Relaxed structures from a DFT study of a neutral Sn atom on Ga's site in clean GaAs(001)-β2(2×4)

They can include metastable forms and reference structures, such as a clean host or a free molecule. Learned potentials proposed many of the starting structures, and made any amorphous part.

A slab (As88Ga75H24Sn, net moment 1 μB), relaxed in r2SCAN+rVV10 with the first 56 atoms held:
188
Lattice="15.9741 0 0 0 15.9741 0 0 0 27.5" pbc="T T F"
H 0.833 0 6
H 3.16 0 6
H 7.154 0 6
H 8.82 0 6
H 11.147 0 6
H 15.141 0 6
H 3.16 3.994 6
H 4.827 3.994 6
H 7.154 3.994 6
H 11.147 3.994 6
H 12.814 3.994 6
H 15.141 3.994 6
H 0.833 7.987 6
H 3.16 7.987 6
H 7.154 7.987 6
H 8.82 7.987 6
H 11.147 7.987 6
H 15.141 7.987 6
H 3.16 11.981 6
H 4.827 11.981 6
H 7.154 11.981 6
H 11.147 11.981 6
H 12.814 11.981 6
H 15.141 11.981 6
As 1.997 0 6.994
As 5.99 0 6.994
As 9.984 0 6.994
As 13.977 0 6.994
As 1.997 3.994 6.994
As 5.99 3.994 6.994
As 9.984 3.994 6.994
As 13.977 3.994 6.994
As 1.997 7.987 6.994
As 5.99 7.987 6.994
As 9.984 7.987 6.994
As 13.977 7.987 6.994
As 1.997 11.981 6.994
As 5.99 11.981 6.994
As 9.984 11.981 6.994
As 13.977 11.981 6.994
Ga 1.997 1.997 8.406
Ga 5.99 1.997 8.406
Ga 9.984 1.997 8.406
Ga 13.977 1.997 8.406
Ga 1.997 5.99 8.406
Ga 5.99 5.99 8.406
Ga 9.984 5.99 8.406
Ga 13.977 5.99 8.406
Ga 1.997 9.984 8.406
Ga 5.99 9.984 8.406
Ga 9.984 9.984 8.406
Ga 13.977 9.984 8.406
Ga 1.997 13.977 8.406
Ga 5.99 13.977 8.406
Ga 9.984 13.977 8.406
Ga 13.977 13.977 8.406
As 0.02 2.022 9.822
As 4.007 1.96 9.829
As 8.013 2.022 9.828
As 12.001 1.953 9.823
As 0.02 5.964 9.813
As 4.015 6.032 9.81
As 8.005 5.958 9.81
As 11.999 6.035 9.813
As 4.008 9.942 9.829
As 12.001 9.939 9.823
As 0.02 10.006 9.823
As 8.014 10.009 9.83
As 8.004 13.948 9.806
As 0.021 13.956 9.811
As 4.015 14.021 9.807
As 12 14.025 9.812
Ga 0.106 3.998 11.242
Ga 4.038 4.01 11.19
Ga 12.037 4 11.177
Ga 0.054 7.978 11.225
Ga 8.042 7.969 11.216
Ga 0.11 11.989 11.234
Ga 4.04 11.996 11.182
Ga 8.097 11.995 11.247
Ga 12.038 11.988 11.17
Ga 0.051 15.971 11.225
Ga 8.047 15.958 11.216
Ga 8.095 4.002 11.252
Ga 4.093 7.972 11.283
Ga 12.089 7.98 11.286
Ga 4.093 15.963 11.278
Ga 12.089 15.97 11.29
As 6.052 3.99 12.593
As 10.088 4.01 12.641
As 14.043 4.006 12.587
As 2.08 12.017 12.642
As 6.054 11.978 12.586
As 10.091 12.016 12.637
As 14.047 12.008 12.576
As 2.075 4.031 12.651
As 10.049 7.948 12.656
As 2.06 7.954 12.661
As 6.084 7.978 12.687
As 14.069 7.964 12.706
As 10.049 15.941 12.655
As 2.062 15.951 12.653
As 6.084 15.971 12.677
As 14.072 15.961 12.703
Ga 2.103 2.017 14.005
Ga 6.07 2.026 14.049
Ga 10.023 2.003 14.011
Ga 14.051 2.047 14.037
Ga 2.11 10.003 13.993
Ga 6.067 10.016 14.043
Ga 9.991 9.999 13.979
Ga 14.086 10.04 14.002
Ga 6.067 13.939 14.035
Ga 6.065 5.946 14.052
Ga 14.072 5.929 14.095
Ga 2.007 5.975 14.147
Ga 10.081 5.957 14.122
Ga 14.062 13.929 14.092
Ga 2.016 13.968 14.125
Ga 10.121 13.96 14.132
As 12.013 10.127 15.32
As 12.011 2.025 15.381
As 0.12 2.056 15.379
As 4.073 2.054 15.448
As 0.13 10.05 15.376
As 4.073 10.032 15.444
As 8.058 2.064 15.454
As 4.066 5.936 15.469
As 8.055 5.911 15.48
As 8.057 10.029 15.456
As 4.07 13.929 15.451
As 8.064 13.912 15.453
As 12.109 5.826 15.572
As 0.002 5.957 15.63
As 0.017 13.959 15.596
As 12.132 13.958 15.596
Ga 4.063 0.006 16.75
Ga 8.081 0.001 16.736
Ga 12.301 0.113 16.842
Ga 15.817 0.13 16.83
Ga 4.065 7.989 16.762
Ga 8.058 7.97 16.763
Ga 15.86 8.127 16.832
Sn 12.219 8.096 16.904
Ga 15.89 3.864 17.014
Ga 4.133 3.991 16.985
Ga 8.039 3.985 17.025
Ga 12.199 11.906 17.003
Ga 15.925 11.891 16.978
Ga 4.128 11.981 16.955
Ga 8.013 11.975 16.969
Ga 12.141 3.787 17.08
As 1.973 0.021 18.097
As 6.074 0.009 18.082
As 1.983 7.997 18.114
As 6.061 7.991 18.108
As 10.167 15.964 18.089
As 10.022 7.907 18.256
As 14.062 0.685 18.448
As 2.083 3.986 18.411
As 2.093 11.975 18.399
As 10.052 11.965 18.411
As 14.055 3.209 18.529
As 6.073 3.999 18.536
As 10.035 4.003 18.474
As 14.163 8.78 18.525
As 14.074 11.292 18.496
As 6.064 11.976 18.507
Ga 9.473 1.846 19.444
Ga 2.668 14.125 19.446
Ga 9.47 14.111 19.449
Ga 2.686 1.859 19.48
Ga 2.647 6.125 19.489
Ga 2.684 9.851 19.482
Ga 9.416 9.867 19.514
Ga 6.07 14.188 19.724
Ga 6.08 1.784 19.752
Ga 6.112 6.213 19.775
Ga 6.058 9.777 19.762
Ga 9.933 6.087 19.984
As 8.03 1.232 21.243
As 4.125 14.706 21.24
As 8.013 14.701 21.239
As 4.136 1.239 21.263
As 4.112 6.73 21.257
As 7.96 6.77 21.334
As 4.113 9.239 21.277
As 7.97 9.274 21.311

A slab (As88Ga75H24Sn, net moment 1 μB), relaxed in r2SCAN+rVV10 with the first 56 atoms held:
188
Lattice="15.9741 0 0 0 15.9741 0 0 0 27.5" pbc="T T F"
H 0.833 0 6
H 3.16 0 6
H 7.154 0 6
H 8.82 0 6
H 11.147 0 6
H 15.141 0 6
H 3.16 3.994 6
H 4.827 3.994 6
H 7.154 3.994 6
H 11.147 3.994 6
H 12.814 3.994 6
H 15.141 3.994 6
H 0.833 7.987 6
H 3.16 7.987 6
H 7.154 7.987 6
H 8.82 7.987 6
H 11.147 7.987 6
H 15.141 7.987 6
H 3.16 11.981 6
H 4.827 11.981 6
H 7.154 11.981 6
H 11.147 11.981 6
H 12.814 11.981 6
H 15.141 11.981 6
As 1.997 0 6.994
As 5.99 0 6.994
As 9.984 0 6.994
As 13.977 0 6.994
As 1.997 3.994 6.994
As 5.99 3.994 6.994
As 9.984 3.994 6.994
As 13.977 3.994 6.994
As 1.997 7.987 6.994
As 5.99 7.987 6.994
As 9.984 7.987 6.994
As 13.977 7.987 6.994
As 1.997 11.981 6.994
As 5.99 11.981 6.994
As 9.984 11.981 6.994
As 13.977 11.981 6.994
Ga 1.997 1.997 8.406
Ga 5.99 1.997 8.406
Ga 9.984 1.997 8.406
Ga 13.977 1.997 8.406
Ga 1.997 5.99 8.406
Ga 5.99 5.99 8.406
Ga 9.984 5.99 8.406
Ga 13.977 5.99 8.406
Ga 1.997 9.984 8.406
Ga 5.99 9.984 8.406
Ga 9.984 9.984 8.406
Ga 13.977 9.984 8.406
Ga 1.997 13.977 8.406
Ga 5.99 13.977 8.406
Ga 9.984 13.977 8.406
Ga 13.977 13.977 8.406
As 0.02 2.018 9.822
As 4.009 1.953 9.83
As 8.014 2.025 9.83
As 12.001 1.953 9.824
As 0.02 5.96 9.813
As 4.015 6.024 9.811
As 8.004 5.958 9.81
As 11.999 6.034 9.814
As 4.008 9.929 9.829
As 12 9.941 9.821
As 0.022 10.012 9.815
As 8.007 10.026 9.818
As 0.019 13.954 9.814
As 4.017 14.012 9.809
As 8.007 13.961 9.815
As 11.999 14.028 9.815
Ga 0.1 3.992 11.245
Ga 4.038 4.001 11.193
Ga 12.039 3.999 11.178
Ga 0.055 7.986 11.209
Ga 8.029 7.987 11.19
Ga 0.098 11.986 11.239
Ga 4.043 11.982 11.179
Ga 8.098 12.003 11.248
Ga 12.034 11.989 11.172
Ga 0.049 15.969 11.229
Ga 8.064 15.972 11.232
Ga 8.105 4.002 11.257
Ga 4.084 7.959 11.289
Ga 12.088 7.982 11.284
Ga 4.101 15.955 11.277
Ga 12.091 15.972 11.295
As 6.058 3.988 12.595
As 14.04 4.004 12.595
As 10.023 7.989 12.618
As 2.081 11.987 12.63
As 6.055 11.975 12.589
As 10.087 12.026 12.639
As 14.035 11.998 12.584
As 2.068 15.928 12.649
As 2.073 4.011 12.652
As 10.097 4.024 12.653
As 2.049 7.927 12.663
As 6.082 7.976 12.679
As 14.084 7.984 12.681
As 6.092 15.969 12.684
As 10.067 15.971 12.688
As 14.07 15.963 12.715
Ga 2.113 1.992 13.997
Ga 6.08 2.026 14.049
Ga 6.062 5.948 14.048
Ga 2.088 9.977 13.989
Ga 6.061 10.009 14.04
Ga 10.017 10.012 13.987
Ga 14.044 10.033 14.023
Ga 6.074 13.935 14.041
Ga 10.072 2.04 14.059
Ga 14.059 2.047 14.052
Ga 10.078 6.012 14.074
Ga 14.067 5.958 14.062
Ga 2.024 13.933 14.106
Ga 14.047 13.922 14.093
Ga 10.126 13.968 14.134
Ga 1.98 5.944 14.158
As 0.135 1.991 15.38
As 4.082 2.041 15.446
As 0.111 9.994 15.371
As 4.059 10.019 15.433
As 8.055 10.034 15.444
As 11.995 10.061 15.365
As 4.071 13.915 15.447
As 8.073 2.051 15.467
As 12.057 2.064 15.477
As 4.058 5.925 15.458
As 8.061 5.919 15.468
As 12.092 6.093 15.47
As 8.07 13.914 15.463
As 15.946 5.887 15.644
As 0.028 13.875 15.564
As 12.12 13.956 15.61
Ga 4.044 7.978 16.749
Ga 4.076 15.965 16.745
Ga 15.86 0.021 16.786
Ga 8.068 7.981 16.75
Ga 12.275 8.147 16.806
Ga 15.783 8.069 16.824
Ga 8.092 15.967 16.765
Ga 12.312 0.094 16.884
Ga 4.109 11.963 16.945
Ga 15.945 3.764 17.046
Ga 4.131 3.983 16.971
Ga 7.988 3.978 16.996
Ga 15.893 11.823 16.977
Ga 12.211 11.875 16.98
Ga 8.011 11.968 16.967
Sn 12.343 4.033 17.284
As 1.949 7.987 18.091
As 6.054 7.98 18.088
As 10.15 7.97 18.114
As 1.99 15.966 18.082
As 6.073 15.96 18.097
As 10.158 0.016 18.153
As 2.11 3.971 18.412
As 14.028 8.688 18.426
As 2.074 11.952 18.389
As 10.051 11.958 18.402
As 14.152 0.432 18.462
As 6.051 3.97 18.543
As 14.047 11.215 18.493
As 6.048 11.958 18.492
As 9.905 3.948 18.578
As 14.341 2.884 18.748
Ga 2.653 14.094 19.441
Ga 2.654 1.832 19.482
Ga 2.646 6.129 19.453
Ga 9.405 6.157 19.529
Ga 2.663 9.829 19.467
Ga 9.439 9.832 19.467
Ga 9.449 14.092 19.463
Ga 9.325 1.787 19.567
Ga 6.041 9.767 19.741
Ga 6.039 14.152 19.731
Ga 6.04 1.743 19.782
Ga 6.049 6.2 19.75
As 4.095 6.72 21.25
As 4.094 14.677 21.247
As 4.085 1.209 21.278
As 7.956 6.784 21.302
As 4.104 9.226 21.262
As 7.976 9.285 21.267
As 7.97 14.609 21.266
As 7.925 1.133 21.362

A slab (As88Ga75H24Sn, net moment 1 μB), relaxed in r2SCAN+rVV10 with the first 56 atoms held:
188
Lattice="15.9741 0 0 0 15.9741 0 0 0 27.5" pbc="T T F"
H 0.833 0 6
H 3.16 0 6
H 7.154 0 6
H 8.82 0 6
H 11.147 0 6
H 15.141 0 6
H 3.16 3.994 6
H 4.827 3.994 6
H 7.154 3.994 6
H 11.147 3.994 6
H 12.814 3.994 6
H 15.141 3.994 6
H 0.833 7.987 6
H 3.16 7.987 6
H 7.154 7.987 6
H 8.82 7.987 6
H 11.147 7.987 6
H 15.141 7.987 6
H 3.16 11.981 6
H 4.827 11.981 6
H 7.154 11.981 6
H 11.147 11.981 6
H 12.814 11.981 6
H 15.141 11.981 6
As 1.997 0 6.994
As 5.99 0 6.994
As 9.984 0 6.994
As 13.977 0 6.994
As 1.997 3.994 6.994
As 5.99 3.994 6.994
As 9.984 3.994 6.994
As 13.977 3.994 6.994
As 1.997 7.987 6.994
As 5.99 7.987 6.994
As 9.984 7.987 6.994
As 13.977 7.987 6.994
As 1.997 11.981 6.994
As 5.99 11.981 6.994
As 9.984 11.981 6.994
As 13.977 11.981 6.994
Ga 1.997 1.997 8.406
Ga 5.99 1.997 8.406
Ga 9.984 1.997 8.406
Ga 13.977 1.997 8.406
Ga 1.997 5.99 8.406
Ga 5.99 5.99 8.406
Ga 9.984 5.99 8.406
Ga 13.977 5.99 8.406
Ga 1.997 9.984 8.406
Ga 5.99 9.984 8.406
Ga 9.984 9.984 8.406
Ga 13.977 9.984 8.406
Ga 1.997 13.977 8.406
Ga 5.99 13.977 8.406
Ga 9.984 13.977 8.406
Ga 13.977 13.977 8.406
As 0.019 2.023 9.823
As 4.008 1.958 9.829
As 8.014 2.026 9.829
As 12.001 1.954 9.824
As 0.02 5.965 9.812
As 4.015 6.032 9.81
As 8.004 5.961 9.809
As 11.999 6.037 9.813
As 4.007 9.94 9.829
As 12.001 9.939 9.823
As 0.02 10.007 9.822
As 8.013 10.012 9.828
As 0.021 13.949 9.811
As 8.004 13.945 9.807
As 4.015 14.017 9.807
As 11.999 14.023 9.812
Ga 0.106 4.001 11.243
Ga 4.04 4.01 11.188
Ga 12.036 4.002 11.173
Ga 0.054 7.981 11.223
Ga 8.041 7.974 11.214
Ga 0.103 11.983 11.241
Ga 4.039 11.992 11.184
Ga 12.037 11.986 11.176
Ga 0.056 15.966 11.217
Ga 8.043 15.957 11.209
Ga 8.096 4.008 11.254
Ga 4.092 7.971 11.286
Ga 12.088 7.981 11.29
Ga 8.1 11.994 11.253
Ga 4.093 15.959 11.276
Ga 12.089 15.969 11.285
As 2.077 4.029 12.65
As 6.053 3.995 12.595
As 10.093 4.031 12.647
As 14.039 4.018 12.59
As 2.078 12.007 12.641
As 6.053 11.975 12.587
As 10.093 12.011 12.643
As 14.041 11.993 12.586
As 10.046 15.938 12.649
As 2.058 7.951 12.661
As 6.084 7.981 12.686
As 10.044 7.967 12.652
As 14.074 7.975 12.702
As 2.062 15.942 12.652
As 14.076 15.949 12.695
As 6.084 15.969 12.676
Ga 2.112 2.012 13.994
Ga 6.066 2.026 14.042
Ga 9.99 2.01 13.983
Ga 14.088 2.042 14.004
Ga 2.099 9.997 14.001
Ga 6.069 10.015 14.049
Ga 10.023 10.005 14.009
Ga 14.051 10.034 14.036
Ga 6.067 13.936 14.034
Ga 14.074 5.947 14.095
Ga 2.008 5.973 14.147
Ga 6.065 5.953 14.054
Ga 10.08 5.985 14.123
Ga 14.061 13.919 14.091
Ga 2.014 13.956 14.124
Ga 10.121 13.957 14.131
As 12.017 1.942 15.322
As 0.132 2.039 15.378
As 4.075 2.051 15.448
As 0.119 10.03 15.378
As 4.069 10.028 15.442
As 12.009 10.032 15.377
As 4.069 13.923 15.449
As 8.053 2.06 15.457
As 4.067 5.939 15.471
As 8.056 5.929 15.484
As 8.06 10.025 15.454
As 8.064 13.907 15.452
As 0.004 5.956 15.63
As 12.113 6.085 15.569
As 0.016 13.927 15.596
As 12.131 13.93 15.596
Ga 4.066 -0.001 16.744
Ga 8.077 15.966 16.734
Ga 15.838 0.097 16.811
Ga 4.06 7.991 16.77
Ga 8.093 7.981 16.792
Ga 12.296 0.07 16.851
Ga 15.801 8.12 16.85
Ga 12.229 8.187 16.931
Ga 15.955 3.861 16.997
Ga 4.134 3.992 16.98
Ga 7.997 3.993 17.003
Ga 12.207 11.86 16.989
Ga 15.899 11.856 16.993
Ga 4.121 11.975 16.955
Ga 8.016 11.967 16.968
Sn 12.127 3.884 17.059
As 1.979 0.01 18.096
As 6.073 0.004 18.083
As 1.964 7.999 18.105
As 6.067 7.996 18.102
As 10.163 15.958 18.096
As 10.132 7.949 18.172
As 14.082 0.643 18.435
As 2.101 3.99 18.421
As 2.085 11.964 18.397
As 10.056 11.958 18.401
As 6.06 4.003 18.545
As 14.059 8.72 18.47
As 14.053 11.245 18.507
As 6.06 11.972 18.5
As 14.16 3.152 18.58
As 9.923 4.032 18.56
Ga 2.666 14.108 19.445
Ga 9.468 14.088 19.447
Ga 9.449 1.816 19.465
Ga 2.686 1.851 19.476
Ga 2.636 6.147 19.496
Ga 2.677 9.84 19.481
Ga 9.431 9.838 19.477
Ga 6.071 1.78 19.749
Ga 6.064 14.177 19.72
Ga 6.106 6.23 19.779
Ga 6.057 9.778 19.761
Ga 9.929 6.226 19.955
As 4.122 14.7 21.237
As 8.007 14.683 21.235
As 4.129 1.233 21.263
As 8.009 1.213 21.259
As 4.111 6.732 21.263
As 7.962 6.801 21.336
As 4.111 9.24 21.277
As 7.98 9.299 21.292

A slab (As88Ga75H24Sn, net moment 1 μB), relaxed in r2SCAN+rVV10 with the first 56 atoms held:
188
Lattice="15.9741 0 0 0 15.9741 0 0 0 27.5" pbc="T T F"
H 0.833 0 6
H 3.16 0 6
H 7.154 0 6
H 8.82 0 6
H 11.147 0 6
H 15.141 0 6
H 3.16 3.994 6
H 4.827 3.994 6
H 7.154 3.994 6
H 11.147 3.994 6
H 12.814 3.994 6
H 15.141 3.994 6
H 0.833 7.987 6
H 3.16 7.987 6
H 7.154 7.987 6
H 8.82 7.987 6
H 11.147 7.987 6
H 15.141 7.987 6
H 3.16 11.981 6
H 4.827 11.981 6
H 7.154 11.981 6
H 11.147 11.981 6
H 12.814 11.981 6
H 15.141 11.981 6
As 1.997 0 6.994
As 5.99 0 6.994
As 9.984 0 6.994
As 13.977 0 6.994
As 1.997 3.994 6.994
As 5.99 3.994 6.994
As 9.984 3.994 6.994
As 13.977 3.994 6.994
As 1.997 7.987 6.994
As 5.99 7.987 6.994
As 9.984 7.987 6.994
As 13.977 7.987 6.994
As 1.997 11.981 6.994
As 5.99 11.981 6.994
As 9.984 11.981 6.994
As 13.977 11.981 6.994
Ga 1.997 1.997 8.406
Ga 5.99 1.997 8.406
Ga 9.984 1.997 8.406
Ga 13.977 1.997 8.406
Ga 1.997 5.99 8.406
Ga 5.99 5.99 8.406
Ga 9.984 5.99 8.406
Ga 13.977 5.99 8.406
Ga 1.997 9.984 8.406
Ga 5.99 9.984 8.406
Ga 9.984 9.984 8.406
Ga 13.977 9.984 8.406
Ga 1.997 13.977 8.406
Ga 5.99 13.977 8.406
Ga 9.984 13.977 8.406
Ga 13.977 13.977 8.406
As 4.006 1.943 9.826
As 0.02 2.018 9.825
As 8.016 2.012 9.827
As 12.001 1.951 9.825
As 0.021 5.96 9.815
As 4.016 6.029 9.808
As 8.003 5.956 9.81
As 11.999 6.034 9.815
As 12.001 9.941 9.824
As 0.02 10.009 9.823
As 4.004 9.958 9.822
As 8.016 10.025 9.825
As 8.004 13.95 9.81
As 0.02 13.954 9.814
As 4.016 14.022 9.81
As 11.999 14.025 9.813
Ga 0.09 3.993 11.248
Ga 3.997 3.996 11.167
Ga 8.146 3.995 11.238
Ga 12.044 3.997 11.18
Ga 0.039 7.979 11.221
Ga 8.092 7.981 11.188
Ga 0.098 11.989 11.244
Ga 4.033 12.004 11.195
Ga 12.04 11.99 11.178
Ga 0.045 15.967 11.234
Ga 8.057 15.954 11.232
Ga 4.048 7.984 11.256
Ga 12.097 7.981 11.287
Ga 8.108 12.002 11.261
Ga 4.09 15.955 11.297
Ga 12.091 15.968 11.297
As 6.055 3.875 12.528
As 14.038 4.004 12.604
As 6.082 8.101 12.602
As 2.073 12.019 12.649
As 6.054 11.998 12.59
As 10.097 12.02 12.649
As 14.041 12.004 12.591
As 2.067 4.015 12.656
As 10.105 4.014 12.663
As 2.048 7.958 12.661
As 10.058 7.957 12.662
As 14.072 7.966 12.709
As 2.057 15.939 12.665
As 10.054 15.941 12.67
As 6.088 15.96 12.692
As 14.069 15.958 12.715
Ga 2.091 2.001 14.019
Ga 10.047 2.001 14.032
Ga 2.09 10.006 14.001
Ga 10.042 10.007 14
Ga 14.053 10.036 14.025
Ga 6.077 1.982 14.103
Ga 14.038 2.041 14.055
Ga 14.049 5.935 14.108
Ga 1.957 5.97 14.128
Sn 6.08 5.958 14.07
Ga 10.175 5.972 14.133
Ga 6.068 10.069 14.076
Ga 6.075 13.94 14.069
Ga 14.048 13.926 14.111
Ga 2.005 13.959 14.153
Ga 10.127 13.958 14.156
As 0.114 2.042 15.392
As 12.013 2.026 15.421
As 0.117 10.036 15.379
As 4.059 10.038 15.448
As 12.019 10.023 15.375
As 8.074 10.051 15.448
As 4.063 2.034 15.467
As 8.079 2.049 15.481
As 4.067 13.924 15.47
As 8.071 13.929 15.481
As 3.955 5.922 15.562
As 8.188 5.903 15.579
As 15.968 5.947 15.628
As 12.14 5.951 15.63
As 0.004 13.944 15.619
As 12.126 13.951 15.621
Ga 8.109 0.004 16.811
Ga 4.047 8.024 16.799
Ga 8.102 8.025 16.785
Ga 12.299 8.111 16.836
Ga 15.81 8.112 16.834
Ga 4.062 15.963 16.791
Ga 12.251 0.101 16.899
Ga 15.799 0.119 16.854
Ga 4.126 3.93 17.044
Ga 12.166 3.869 17.042
Ga 15.884 3.859 17.018
Ga 12.204 11.859 16.986
Ga 15.894 11.861 16.998
Ga 4.121 11.978 16.98
Ga 8.024 11.985 16.987
Ga 8.062 3.92 17.09
As 1.963 0.012 18.117
As 1.954 8.002 18.13
As 6.075 7.975 18.097
As 10.187 8.025 18.123
As 6.075 15.971 18.113
As 10.154 0.066 18.176
As 2.069 3.959 18.446
As 14.056 8.696 18.442
As 2.079 11.967 18.411
As 10.064 11.977 18.414
As 14.05 0.702 18.465
As 14.043 3.229 18.525
As 10.075 3.934 18.499
As 14.048 11.221 18.5
As 6.067 11.966 18.516
As 6.077 3.952 18.567
Ga 9.498 6.116 19.422
Ga 2.657 1.83 19.541
Ga 2.667 6.118 19.466
Ga 2.679 9.849 19.498
Ga 9.466 9.864 19.495
Ga 2.662 14.114 19.463
Ga 9.463 14.13 19.453
Ga 6.113 1.736 19.819
Ga 6.081 6.182 19.753
Ga 6.074 9.764 19.753
Ga 6.07 14.173 19.759
Ga 9.892 1.816 19.906
As 8.044 6.718 21.224
As 4.123 1.214 21.3
As 7.992 1.181 21.343
As 4.128 6.72 21.251
As 4.138 9.227 21.273
As 8.01 9.224 21.266
As 4.111 14.681 21.264
As 8.007 14.655 21.273

A slab (As88Ga75H24Sn, net moment 1 μB), relaxed in r2SCAN+rVV10 with the first 56 atoms held:
188
Lattice="15.9741 0 0 0 15.9741 0 0 0 27.5" pbc="T T F"
H 0.833 0 6
H 3.16 0 6
H 7.154 0 6
H 8.82 0 6
H 11.147 0 6
H 15.141 0 6
H 3.16 3.994 6
H 4.827 3.994 6
H 7.154 3.994 6
H 11.147 3.994 6
H 12.814 3.994 6
H 15.141 3.994 6
H 0.833 7.987 6
H 3.16 7.987 6
H 7.154 7.987 6
H 8.82 7.987 6
H 11.147 7.987 6
H 15.141 7.987 6
H 3.16 11.981 6
H 4.827 11.981 6
H 7.154 11.981 6
H 11.147 11.981 6
H 12.814 11.981 6
H 15.141 11.981 6
As 1.997 0 6.994
As 5.99 0 6.994
As 9.984 0 6.994
As 13.977 0 6.994
As 1.997 3.994 6.994
As 5.99 3.994 6.994
As 9.984 3.994 6.994
As 13.977 3.994 6.994
As 1.997 7.987 6.994
As 5.99 7.987 6.994
As 9.984 7.987 6.994
As 13.977 7.987 6.994
As 1.997 11.981 6.994
As 5.99 11.981 6.994
As 9.984 11.981 6.994
As 13.977 11.981 6.994
Ga 1.997 1.997 8.406
Ga 5.99 1.997 8.406
Ga 9.984 1.997 8.406
Ga 13.977 1.997 8.406
Ga 1.997 5.99 8.406
Ga 5.99 5.99 8.406
Ga 9.984 5.99 8.406
Ga 13.977 5.99 8.406
Ga 1.997 9.984 8.406
Ga 5.99 9.984 8.406
Ga 9.984 9.984 8.406
Ga 13.977 9.984 8.406
Ga 1.997 13.977 8.406
Ga 5.99 13.977 8.406
Ga 9.984 13.977 8.406
Ga 13.977 13.977 8.406
As 4.005 1.946 9.826
As 0.02 2.022 9.825
As 8.015 2.015 9.827
As 12.001 1.954 9.825
As 0.021 5.964 9.815
As 4.016 6.032 9.809
As 8.003 5.958 9.81
As 11.999 6.036 9.815
As 12.001 9.94 9.825
As 0.02 10.008 9.825
As 4.005 9.954 9.826
As 8.016 10.021 9.828
As 8.005 13.946 9.806
As 0.02 13.952 9.813
As 4.014 14.02 9.806
As 11.999 14.024 9.812
Ga 0.093 3.999 11.248
Ga 3.995 4.001 11.169
Ga 8.145 3.999 11.238
Ga 12.047 4.001 11.18
Ga 0.04 7.98 11.228
Ga 8.091 7.978 11.198
Ga 0.098 11.987 11.245
Ga 4.032 12.003 11.193
Ga 12.041 11.989 11.178
Ga 0.046 15.967 11.228
Ga 8.055 15.95 11.222
Ga 4.051 7.98 11.266
Ga 12.098 7.982 11.292
Ga 8.108 12.001 11.26
Ga 4.085 15.953 11.288
Ga 12.093 15.968 11.292
As 6.054 3.879 12.528
As 14.041 4.016 12.604
As 6.085 8.092 12.622
As 2.073 12.015 12.648
As 6.054 11.991 12.585
As 10.097 12.015 12.648
As 14.04 11.996 12.593
As 2.067 4.022 12.661
As 10.105 4.021 12.661
As 2.048 7.96 12.67
As 10.059 7.959 12.669
As 14.071 7.966 12.717
As 2.056 15.942 12.66
As 10.052 15.941 12.66
As 6.085 15.953 12.674
As 14.071 15.959 12.709
Ga 2.094 2.003 14.016
Ga 10.037 2.002 14.016
Ga 14.052 2.046 14.041
Ga 2.093 10.009 14.013
Ga 10.038 10.009 14.012
Ga 14.051 10.033 14.038
Ga 6.066 1.973 14.086
Sn 6.067 5.949 14.09
Ga 14.053 5.939 14.125
Ga 1.954 5.974 14.141
Ga 10.18 5.974 14.142
Ga 6.065 10.071 14.089
Ga 6.066 13.937 14.052
Ga 14.052 13.925 14.101
Ga 2.003 13.961 14.143
Ga 10.129 13.96 14.143
As 12.014 2.036 15.391
As 0.117 2.051 15.39
As 0.116 10.034 15.386
As 12.014 10.019 15.388
As 4.064 2.049 15.462
As 8.068 2.06 15.461
As 4.06 10.031 15.461
As 8.072 10.042 15.46
As 4.065 13.924 15.461
As 8.067 13.915 15.46
As 3.946 5.933 15.585
As 8.189 5.923 15.585
As 12.14 5.961 15.649
As 15.968 5.956 15.648
As 0.005 13.942 15.611
As 12.128 13.946 15.611
Ga 12.297 0.114 16.846
Ga 15.811 0.118 16.835
Ga 4.033 8.027 16.843
Ga 8.101 8.027 16.831
Ga 4.053 15.971 16.766
Ga 8.08 15.971 16.755
Ga 12.277 8.122 16.879
Ga 15.829 8.126 16.867
Ga 12.191 3.855 17.026
Ga 15.917 3.858 17.034
Ga 12.21 11.861 16.99
Ga 15.898 11.864 16.999
Ga 4.117 11.982 16.977
Ga 8.019 11.983 16.986
Ga 4.102 3.94 17.065
Ga 8.036 3.94 17.074
As 1.963 0.005 18.107
As 6.069 0.007 18.093
As 10.165 0.004 18.104
As 6.07 7.988 18.124
As 1.952 7.984 18.168
As 10.175 7.98 18.167
As 14.058 0.695 18.448
As 2.079 11.967 18.411
As 10.06 11.966 18.413
As 14.052 3.22 18.518
As 2.067 3.992 18.471
As 10.073 3.993 18.475
As 14.057 8.708 18.458
As 14.052 11.234 18.507
As 6.066 11.972 18.515
As 6.067 3.989 18.569
Ga 2.668 1.849 19.484
Ga 9.468 1.849 19.483
Ga 2.686 9.848 19.494
Ga 9.45 9.847 19.495
Ga 2.661 14.11 19.455
Ga 9.473 14.109 19.455
Ga 2.436 6.141 19.694
Ga 9.71 6.142 19.705
Ga 6.069 14.182 19.734
Ga 6.069 1.767 19.778
Ga 6.07 6.21 19.793
Ga 6.069 9.777 19.782
As 4.122 14.695 21.245
As 8.014 14.695 21.247
As 4.118 1.227 21.27
As 8.02 1.226 21.271
As 4.131 6.752 21.293
As 8.005 6.753 21.296
As 4.129 9.26 21.294
As 8.007 9.262 21.296
